First-principles data

At the HSE06 ΔSCF on r2SCAN+rVV10 geometries level, a surface Ga atom (bonded to 4 O, and to N of the adsorbate; 0.6 Å below the adsorbate-free surface's top heavy atom) beside intact adsorbed Ta(NMe2)5 on amorphous InGaZnO₄ surface at a coverage of 6.9 OH per nm² (coverage 0.86 per nm²) (remark: its lab check passed, but had no case like this; one small patch, and a learned potential made the glass; the surface is metastable, as it has a lower form; its calibration, in a metal, may not carry over; at best metastable, as a reacted form is lower) shows an E_B(Ga 2p3/2) (adsorbate-free surface E_vac = 0, calibrated to one experimental line) of 1122.01 eV. According to HSE06 ΔSCF on r2SCAN+rVV10 geometries, a surface Ga atom (bonded to 3 N, and to O of the adsorbate; level with the adsorbate-free surface's top heavy atom; Ga-N 1.85 to 1.96 Å, Ga-adsorbate O 1.90 Å) beside reacted acetylacetone (enol) (split into C5H7O2 (on Ga) and H (on N)) on bare GaN(10-10) (coverage 1.01 per nm²) (remark: its lab check passed, but had no case like this; its calibration, in a metal, may not carry over; other products may be lower) has an E_B(Ga 2p3/2) (adsorbate-free surface E_vac = 0, calibrated to one experimental line) of 1121.70 eV. At the PBEsol ΔSCF on r2SCAN+rVV10 geometries level, a surface Ga atom (bonded to O and 3 As; 1.4 Å below the surface's top heavy atom; one of 6 alike) of OH/H-terminated GaAs(110) (one OH on each top-layer Ga, one H on each top-layer As) (remark: its lab check passed, but had no case like this; the surface is metastable, as it has a lower form; its calibration, in a metal, may not carry over) shows a binding energy E_b of the gallium 2p3/2 level with respect to the vacuum level on a scale anchored to one measured peak of 1121.68 eV.